First-principles data

LAK ΔSCF on r2SCAN geometries run on amorphous In-Ga-Zn-O (In:Ga:Zn = 1:2:1), Ga atom (with a share of the trapped electrons; neighbours O at 1.86, 1.87 and 1.91 Å; nearest metal Zn at 2.70 Å; 1.61 Å from the defect) at an O vacancy (charge 0; the missing O was bonded to 2 Ga and 1 Zn; nearest metals Zn at 1.6 Å, Ga at 1.6 Å, Ga at 1.6 Å, Ga at 3.1 Å and Ga at 3.3 Å) (remark: not checked against measurements; a learned potential made the glass) finished: Ga 2p core-level shift (CLS) from the mean Ga binding energy in the pristine film = 0.05 eV
HSE06 ΔSCF on r2SCAN geometries run on amorphous In-Ga-Zn-O (In:Ga:Zn = 1:4:1), Ga atom (with a share of the trapped electrons; neighbours O at 1.84, 1.86 and 1.92 Å; nearest metal In at 2.59 Å; 2.91 Å from the defect) at an O vacancy holding one H (charge -1; as H on metal; the missing O was bonded to 3 Ga; nearest metals Ga at 1.8 Å, Ga at 2.0 Å, Ga at 2.3 Å, In at 2.8 Å and Ga at 2.9 Å) (remark: not checked against measurements; a learned potential made the glass; metals trap two of the electrons, and in HSE06 such forms are almost never as stable as charge +1; includes a lasting rearrangement of the glass; without the cell's charged background, about 0.2 eV higher per unit of positive charge) finished: Ga 2p core-level shift (CLS) from the mean Ga binding energy in the pristine film = -0.37 eV
LAK ΔSCF on r2SCAN geometries run on InGaZnO4 quenched into the amorphous state at 270 K ps⁻¹, Ga atom (neighbours O at 1.89, 1.92, 1.95 and 2.01 Å; H at 1.67 Å; nearest metal Ga at 3.00 Å; 1.67 Å from the defect) at interstitial H (charge -1; as H on metal; nearest metals Ga at 1.7 Å, Zn at 1.8 Å, Zn at 2.6 Å, In at 3.0 Å and Ga at 3.1 Å) (remark: not checked against measurements; a learned potential made the glass; usually not the lowest form at this charge; without the cell's charged background, about 0.2 eV higher per unit of positive charge) finished: Ga 2p core-level shift (CLS) from the mean Ga binding energy in the pristine film = -0.20 eV
LAK ΔSCF on r2SCAN geometries run on non-crystalline Ga2O3, Ga atom (neighbours O at 1.89, 1.92 and 1.97 Å; H at 1.55 Å; nearest metal Ga at 3.12 Å; 1.55 Å from the defect) at interstitial H (charge -1; as H on metal; nearest metals Ga at 1.6 Å, Ga at 2.4 Å, Ga at 2.6 Å, Ga at 2.9 Å and Ga at 2.9 Å) (remark: not checked against measurements; a learned potential made the glass; the structure isn't a minimum in HSE06; usually not the lowest form at this charge; without the cell's charged background, about 0.2 eV higher per unit of positive charge) finished: Ga 2p core-level shift (CLS) from the mean Ga binding energy in the pristine film = -0.27 eV
HSE06 ΔSCF on r2SCAN geometries run on amorphous Ga-Zn oxide (Ga:Zn = 2:1), Ga atom (neighbours O at 1.81, 1.86, 1.91 and 1.92 Å; nearest metal Ga at 2.78 Å; 2.18 Å from the defect) at an O vacancy (charge +2; the missing O was bonded to 3 Ga; nearest metals Ga at 2.2 Å, Ga at 2.2 Å, Ga at 2.8 Å, Ga at 3.3 Å and Zn at 3.4 Å) (remark: not checked against measurements; a learned potential made the glass; includes a lasting rearrangement of the glass; without the cell's charged background, about 0.2 eV higher per unit of positive charge) finished: Ga 2p core-level shift (CLS) from the mean Ga binding energy in the pristine film = 0.75 eV
r2SCAN ΔSCF run on amorphous In-Ga-Zn-O (In:Ga:Zn = 2:1:2), Ga atom (with a share of the trapped electrons; neighbours O at 1.86, 1.87 and 1.96 Å; nearest metal Zn at 2.47 Å; 4.33 Å from the defect) at an O vacancy holding one H (charge -1; as H on metal; the missing O was bonded to 2 In and 2 Zn; nearest metals Zn at 2.0 Å, In at 2.1 Å, In at 2.3 Å, Zn at 2.4 Å and Ga at 2.7 Å) (remark: not checked against measurements; a learned potential made the glass; it may ionize in a larger cell; metals trap two of the electrons, and in HSE06 such forms are almost never as stable as charge +1; without the cell's charged background, about 0.2 eV higher per unit of positive charge) finished: Ga 2p core-level shift (CLS) from the mean Ga binding energy in the pristine film = -0.60 eV
LAK ΔSCF on r2SCAN geometries run on amorphous In-Ga-Zn-O (In:Ga:Zn = 3:1:2), Ga atom (neighbours O at 1.83, 1.85 and 1.86 Å; H at 1.60 Å; nearest metal Ga at 3.10 Å; 1.6 Å from the defect) at an O vacancy holding one H (charge +1; as H on metal; the missing O was bonded to 2 In and 1 Ga; nearest metals Ga at 1.8 Å, In at 2.2 Å, In at 2.4 Å, Ga at 3.4 Å and Zn at 3.5 Å) (remark: not checked against measurements; a learned potential made the glass; without the cell's charged background, about 0.2 eV higher per unit of positive charge) finished: Ga 2p core-level shift (CLS) from the mean Ga binding energy in the pristine film = 0.48 eV
PBEsol ΔSCF on r2SCAN geometries run on CuAu-I ordered GaInAs2 in P-4m2, #115, H interstitial defect (H_i), In and Ga in alternate (001) planes (the real alloy is mostly random), charge +1, atom: Ga with 3 As at 2.41 to 2.43 Å, 2.0 Å from the defect (remark: such values missed their lab check, which had only other elements; one k-point can split like atoms by about 0.3 eV) finished: ΔBE(Ga 2p) vs. defect-free bulk = 0.61 eV
r2SCAN ΔSCF run on amorphous In-Ga-Zn-O (In:Ga:Zn = 2:1:1), Ga atom (neighbours O at 1.79, 1.85, 1.87 and 1.88 Å; nearest metal In at 2.99 Å), pristine structure from quench run 7 (remark: not checked against measurements; a learned potential made the glass) finished: Ga 2p core-level shift (CLS) from the mean Ga binding energy in the pristine film = -0.09 eV
LAK ΔSCF on r2SCAN geometries run on amorphous In-Ga-Zn-O (In:Ga:Zn = 1:1:4), Ga atom (neighbours O at 1.80, 1.82 and 1.84 Å; H at 1.71 Å; nearest metal Zn at 2.89 Å; 1.71 Å from the defect) at an O vacancy holding one H (charge +1; as H on metal; the missing O was bonded to 1 Ga and 2 Zn; nearest metals Zn at 1.9 Å, Ga at 1.9 Å, Zn at 2.3 Å, Zn at 3.5 Å and In at 3.6 Å) (remark: not checked against measurements; a learned potential made the glass; without the cell's charged background, about 0.2 eV higher per unit of positive charge) finished: Ga 2p core-level shift (CLS) from the mean Ga binding energy in the pristine film = 0.05 eV
HSE06 ΔSCF on r2SCAN geometries run on amorphous In-Ga-Zn-O (In:Ga:Zn = 1:3:6), Ga atom (neighbours O at 1.86, 1.90 and 1.91 Å; H at 1.59 Å; nearest metal Zn at 2.90 Å; 1.59 Å from the defect) at an O vacancy holding two H (charge +2; as one H on metal and a hydroxyl; the missing O was bonded to 1 Ga and 3 Zn; nearest metals Ga at 1.8 Å, Zn at 2.1 Å, Zn at 2.3 Å, Zn at 2.8 Å and Zn at 3.3 Å) (remark: not checked against measurements; a learned potential made the glass; the structure isn't a minimum in HSE06; without the cell's charged background, about 0.2 eV higher per unit of positive charge) finished: Ga 2p core-level shift (CLS) from the mean Ga binding energy in the pristine film = 0.42 eV
HSE06 ΔSCF on r2SCAN geometries run on amorphous In-Ga-Zn oxide (In:Ga:Zn = 2:3:1), Ga atom (neighbours O at 1.84, 1.86, 1.89 and 1.95 Å; nearest metal Zn at 2.83 Å), defect-free, quenched sample 2 (remark: not checked against measurements; a learned potential made the glass) finished: Ga 2p core-level shift (CLS) from the mean Ga binding energy in the pristine film = 0.52 eV
HSE06 ΔSCF on r2SCAN geometries run on amorphous In-Ga oxide (In:Ga = 1:1), Ga atom (with a share of the trapped electrons; neighbours O at 1.89, 1.93 and 1.96 Å; nearest metal In at 2.77 Å; 1.69 Å from the defect) at an O vacancy holding one H (charge -1; as H on metal; the missing O was bonded to 3 In and 1 Ga; nearest metals Ga at 1.7 Å, In at 1.8 Å, In at 2.5 Å, Ga at 3.6 Å and Ga at 3.7 Å) (remark: not checked against measurements; a learned potential made the glass; metals trap two of the electrons, and in HSE06 such forms are almost never as stable as charge +1; without the cell's charged background, about 0.2 eV higher per unit of positive charge) finished: Ga 2p core-level shift (CLS) from the mean Ga binding energy in the pristine film = -0.48 eV
HSE06 ΔSCF on r2SCAN geometries run on amorphous In-Ga-Zn oxide (In:Ga:Zn = 4:1:1), Ga atom (neighbours O at 1.81, 1.81, 1.87 and 1.88 Å; nearest metal Ga at 3.11 Å), defect-free, quenched sample 2 (remark: not checked against measurements; a learned potential made the glass) finished: Ga 2p core-level shift (CLS) from the mean Ga binding energy in the pristine film = -0.12 eV
HSE06 ΔSCF run on amorphous Al2O3 on β-Ga2O3(-201), Ga atom (bonded to 4 O at 1.77 to 2.08 Å; 5.0 Å from the defect's centre; 0.2 Å into the β-Ga2O3 from the interface) at an O vacancy with added H (charge +3; 4.6 Å into the β-Ga2O3 from the interface) in a stack (remark: atoms' shifts narrowly missed their lab check; one small model of the interface; the glass has partly ordered; includes a wider rearrangement of the stack; atoms move off their sites; the passivant doesn't stay bonded at the defect) finished: Ga 2p CLS vs. the same atom with the defect absent = 1.28 eV
PBEsol ΔSCF on HSE06 geometries run on a-Al2O3-coated a-InGa3Zn2O8, Ga atom (bonded to 1 H at 1.65 Å and 3 O at 1.79 to 1.89 Å; bonded to the added H; 0.6 Å into the amorphous InGa3Zn2O8 from the interface) at an O vacancy with added 2 H (charge +2; 0.9 Å into the amorphous InGa3Zn2O8 from the interface) in a stack (remark: atoms' shifts narrowly missed their lab check; one small model of the interface; includes a wider rearrangement of the stack) finished: ΔBE(Ga 2p) vs. the interior mean of defect-free amorphous InGa3Zn2O8 = 0.64 eV, Ga 2p core-level shift in the initial-state approximation, relative to the average for atoms inside the amorphous InGa3Zn2O8 in the absence of the defect = 0.82 eV, Ga 2p CLS, screening part (ref. mean line inside defect-free a-InGa3Zn2O8) = -0.18 eV
r2SCAN ΔSCF run on amorphous In-Ga-Zn-O (In:Ga:Zn = 3:1:1), Ga atom (neighbours O at 1.82, 1.84 and 1.94 Å; H at 1.56 Å; nearest metal In at 3.05 Å; 1.56 Å from the defect) at interstitial H (charge -1; as H on metal; nearest metals Ga at 1.6 Å, Ga at 2.1 Å, Ga at 3.1 Å, In at 3.2 Å and In at 3.2 Å) (remark: not checked against measurements; a learned potential made the glass; usually not the lowest form at this charge; without the cell's charged background, about 0.2 eV higher per unit of positive charge) finished: Ga 2p core-level shift (CLS) from the mean Ga binding energy in the pristine film = -0.73 eV
r2SCAN ΔSCF on HSE06 geometries run on a-SiO2/a-InGaZnO4 stack (model 2), Ga atom (bonded to 3 O at 1.80 to 1.83 Å and 1 F at 1.86 Å; bonded to the added F; 3.6 Å into the amorphous InGaZnO4 from the interface) at an O vacancy with added 2 F (charge 0; 2.9 Å into the amorphous InGaZnO4 from the interface) in a stack (remark: atoms' shifts narrowly missed their lab check; one small model of the interface; includes a wider rearrangement of the stack) finished: Ga 2p CLS vs. the same atom with the defect absent = 0.45 eV
LAK ΔSCF on r2SCAN geometries run on amorphous gallium-zinc oxide (5:1 Ga:Zn), Ga atom (neighbours O at 1.85, 1.86 and 1.88 Å; H at 1.69 and 1.76 Å; nearest metal Ga at 2.86 Å; 1.64 Å from the defect) at an O vacancy holding two H (charge 0; as two H on metals; the missing O was bonded to 3 Ga; nearest metals Ga at 1.6 Å, Ga at 2.0 Å, Ga at 2.1 Å, Ga at 3.5 Å and Ga at 3.5 Å) (remark: not checked against measurements; a learned potential made the glass) finished: Ga 2p core-level shift (CLS) from the mean Ga binding energy in the pristine film = 0.13 eV